Compound	Symmetry	System	Functional	Remark	Result
amorphous InGaZnO4	-	Ga atom (with a share of the trapped electrons; neighbours O at 1.82, 1.95 and 1.95 Å; nearest metal Zn at 2.81 Å; 1.39 Å from the defect) at an O vacancy (charge 0; the missing O was bonded to 2 In, 1 Ga and 1 Zn; nearest metals Ga at 1.4 Å, In at 2.0 Å, Zn at 2.5 Å, In at 2.7 Å and Zn at 3.2 Å)	HSE06 on r²SCAN geometries	such values missed their lab check; a learned potential made the glass	⁷¹Ga quadrupolar coupling constant C_Q -21.1 MHz; electric field gradient asymmetry parameter 0.18
bromine replacing one silicon atom in the topmost atomic plane of the nickel/silicon-terminated (111) surface of NiSi	-	indices refer to a cell with b < a < c	BEEF-vdW on rescaled rev-vdW-DF2 geometries	the same calculation in rev-vdW-DF2 missed its lab check on pure metals; metastable, as the impurity lies lower away from the site	E_f(Br_Si) vs. HBr(g) − 0.5 H2(g) and solid Si -0.06 eV; segregation energy relative to the equivalent site 4.9 Å below the surface (negative if this site is favored) -3.33 eV
3-atom Mn cluster supported on α-cristobalite SiO2(101) with a single-silanol density of 4.9 nm⁻²	-	lowest-energy structure found, unreacted with the surface	DFT-PBEsol	the same calculation in r2SCAN+rVV10 missed its lab check; rests on an intact structure that is metastable against reacting with the surface	cluster binding energy per atom vs. separated adatoms on the surface (positive = bound) 0.76 eV; energy to remove one atom from the cluster as an isolated adatom 1.61 eV; average binding energy per atom of the supported cluster, free-atom reference (positive = bound) 1.25 eV
the reaction CH3NC(CH2)NCH3* + O* → CH3NC(CH2)NCH2* + OH* on Ru(10-11)	-	-	rev-vdW-DF2	this method missed its lab check	reaction barrier referenced to the separately adsorbed reactants 1.37 eV
bare Cu(111) surface versus a methylated amorphous SiO2 surface used to model SiOCH, with 2.8 Si-CH3 and 1.4 OH per nm²	-	initial uptake of bis(cyclopentadienyl)cobalt after the inhibitor butanethiol (100 Pa; a layer with a one-molecule gap in each cell wherever it stays), precursor pressure of 10 Pa	transition-state theory on optB88-vdW//r²SCAN+rVV10 (no better than guessing on published processes)	r2SCAN+rVV10 missed its lab check on sticking probabilities; first steps on ideal surfaces, not a film's selectivity; one patch of a glass that a learned potential made; the slab may have a lower form; this approach missed its lab check on selectivity; uptake on Cu(111) is rough	log10 of the ratio of the uptake rate on Cu(111) to that on SiOCH at 150 °C -12.9; log10 of the ratio of the uptake rate on Cu(111) to that on SiOCH at 250 °C -11.5
Si(111) with a full layer of F, one on each top Si atom	-	etch step (*Si)2SiF2 + H(g) → (*Si)SiHF2 + *Si• (H• breaking the Si-Si back bond; once the site has reacted with 1 F2), in-plane supercell area: 1.15 nm2	RPBE//r²SCAN+rVV10	not checked against measurements; an adsorbed atom starts beneath the surface	ΔE from the separated reactants to the product -1.47 eV
MnP-type PtSi(010) with one adsorbed Cl atom per cell	-	134 Å² surface cell	LAK + Boltzmann transport	the same calculation in r2SCAN missed its lab check on pure metals	surface diffuseness 1 − p (0 = fully specular) 0.550; thickness-normalized surface resistivity contribution, Δρ·t per surface, thick film, current-direction average 15.77 μΩ cm nm; dρ/d(1/t) per surface in the thick-film limit, J ∥ [100] 17.02 μΩ cm nm; dρ/d(1/t) per surface in the thick-film limit, J ∥ [001] 14.52 μΩ cm nm; defect cross-section for diffuse scattering 30.9 Å²; Δ(ρt) relative to the clean surface, per defect per nm² 8.86 μΩ cm nm
reaction Ta(NH2)4(g) → Ta(NH2)3(g) + NH2(g)	-	-	ωB97M-V//ωB97X-D3(BJ)	not checked against measurements	ΔE_diss(0 K) 3.97 eV
organosilicate glass (SiCOH) with 25% of the bridging O atoms replaced by CH2 (Si32C16O48H32 supercell)	-	one Kr atom, lowest-energy site in one cell, centered 2.76 Å from the nearest atom of the pristine glass, shortest contact Kr–H 2.89 Å	rev-vdW-DF2 on r²SCAN+rVV10 geometries	not checked against measurements; the glass is a bond-switching model	ΔE_sol (free gas → dissolved state, negative if exothermic) -0.29 eV
gaseous CH3C(CH)CH3	-	-	ωB97M-V//ωB97X-D3(BJ)	not checked against measurements	AEA 0.76 eV
unmodified molybdenum (110)	-	ordered monolayer of the phosphonic acid C11H25O4P (R-PO(OH)2 → RPO3H* + ½ H2, R = 11-hydroxyundecyl), packing density 4.09 molecules/nm², 2 per supercell	optB88-vdW on rev-vdW-DF2 geometries	this kind of calculation missed its lab check; such changes were mostly too negative; noisy by about 0.05 eV	ΔΦ -1.88 eV
Cu	Fm-3m	constant hydrostatic P = −2 GPa, tension ∥ [111], other σ_ij relaxed, σ and ε referenced to the state under P alone	DFT (r2SCAN)	past the first instability in r2SCAN	volumetric strain at a tensile strain of 22.5% 15.4 %; volumetric strain at a tensile strain of 25% 17.4 %; volumetric strain at a tensile strain of 27.5% 19.3 %
dissociation of adsorbed SiCl2I into adsorbed SiClI and adsorbed Cl on the Ru/Si-terminated (110) surface of CsCl-type RuSi	-	-	optB88-vdW//rev-vdW-DF2	the same calculation in rev-vdW-DF2 missed its lab check; the saddle has no imaginary mode on a rigid slab	forward activation barrier from the adsorbed reactant 0.85 eV
amorphous In-Zn oxide (In:Zn = 1:1)	-	Zn atom (neighbours O at 1.95, 1.97, 1.98 and 2.03 Å; H at 1.74 Å; nearest metal Zn at 2.92 Å; 1.74 Å from the defect) at interstitial H (charge 0; as H on metal; nearest metals Zn at 1.7 Å, Zn at 1.8 Å, In at 3.0 Å, In at 3.1 Å and Zn at 3.2 Å)	HSE06 on r²SCAN geometries	a learned potential made the glass; the structure isn't a minimum in HSE06; the isotropic part lacks core polarization; this form is never the stable one in HSE06	A_iso(⁶⁷Zn) -64.3 MHz; zinc-67 principal hyperfine parameter A of smallest magnitude -49.8 MHz; intermediate-magnitude ⁶⁷Zn A-tensor principal component -63.3 MHz; largest-magnitude ⁶⁷Zn A-tensor principal component -79.9 MHz
Cr-doped wurtzite AlN with Cr on 4.17% of cation sites	-	relaxed lattice parameters and positions (zero stress), one Al46Cr2N48 SQS, no configurational averaging	DFT (LDA)	not checked against measurements	lattice constant a 3.096 Å; unit-cell dimension along the c axis 4.939 Å
cyclo[CH2CH2CH2CH2CH2CH2] adsorbed on Al-terminated RuAl(100)	-	-	optB88-vdW//rev-vdW-DF2	the same calculation in rev-vdW-DF2 missed its lab check	adsorption energy ΔE_ads (exothermic negative) -0.52 eV; formation energy relative to CH4(g) and H2(g) 3.31 eV
Σ5 (110)/(7-10)[001] asymmetric tilt grain boundary in rock-salt TiN	-	-	RPBE	not checked against measurements; may depend on the cell's size	work of separation per unit area 1.20 J/m^2
MoS2	P6_3/mmc	2H, uniaxial tensile stress along [2-1-10]	r²SCAN+rVV10	the structure may change to another form before the highest stress	strain energy at 20% tensile strain 264.2 meV/atom; strain energy at 22.5% tensile strain 308.6 meV/atom; strain energy at 25% tensile strain 350.9 meV/atom
W	Im-3m	Ta on W's site at the 1/2⟨111⟩ edge dislocation, Burgers vector 1/2⟨111⟩, line along ⟨112⟩, glide plane (110), one defect per 7.7 Å of line	r²SCAN on PBEsol geometries	this method missed its lab check	dislocation binding energy E_b (E_b > 0 means attraction) 0.43 eV
wet-etch step in which aqueous OH⁻ breaks the Ge-Si bond of the SiGe cluster model Ge(SiH3)2(OH)-SiH3	-	microsolvated by 3 additional H2O, c(etchant) = 1 mol/L, direct path without an adduct	B3LYP-D4/C-PCM	this method missed its lab check; ωB97M-V's barriers for Ge and SiGe are far above those from measured etch rates	ΔG at 25 °C from the lower to the upper of the two points defining the ωB97M-V barrier 92.0 kJ mol⁻¹
a-InZnO (In:Zn = 1:3)	-	O vacancy (charge +1; the missing O was bonded to 2 In and 2 Zn; nearest metals In at 1.8 Å, Zn at 2.3 Å, In at 2.6 Å, Zn at 3.2 Å and Zn at 3.3 Å)	LAK on r²SCAN geometries	not checked against measurements; a learned potential made the glass; it may ionize in a larger cell; this form is never the stable one in HSE06	rms width of the whole ESR spectrum from In, Ga and H hyperfine coupling 437.5 mT; rms EPR linewidth ΔB_rms (whole pattern, In, Ga and H hyperfine structure, top-contributing nucleus left out) 12.2 mT; participation ratio P of the spin distribution (~150-atom cell, whole cell = 1) 0.045
m-HfO2	-	pair made of the H interstitial and F incorporated on the O sublattice, charge 0, on the O site with 3 Hf at 2.04 to 2.14 Å, atom: Hf with 1 H at 2.00 Å, 6 O at 2.08 to 2.24 Å and 1 F at 2.19 Å, 2.0 Å from the defect	r²SCAN ΔSCF	such values missed their lab check, which had only other elements; the frozen core may make Hf's shifts 10 to 20% too large	Hf 4f BE shift vs. pristine crystal 0.00 eV; initial-state contribution to the Hf 4f core-level shift relative to the perfect crystal 0.14 eV; core-hole screening component of the hafnium 4f XPS chemical shift vs. the defect-free crystal -0.14 eV
ion-pair process e⁻ + GeH2(AsH3) → [GeH2]⁻ + [AsH3]⁺ + e⁻ (gas phase)	-	-	PBE0-D3(BJ)//ωB97X-D3(BJ)	not checked against measurements	reaction threshold energy from thermochemistry at 0 K 9.34 eV
Zr4Al3	P6/mmm	Al self-interstitial	DFT-PBEsol	the same calculation in r2SCAN missed its lab check on diffusion in compounds; a lower path may exist	migration barrier in the basal plane 0.24 eV; activation energy for diffusion in the basal plane (formation + migration), stoichiometric crystal at 300 °C 4.32 eV; migration energy along the c axis 0.99 eV; c-axis diffusion activation energy Q, E_f + E_m, stoichiometric composition at 300 °C 5.07 eV